AFQMC on the volume (against r2SCAN) run on zircon (ZrSiO₄) finished: relative AFQMC correction to the equilibrium volume = -0.9 %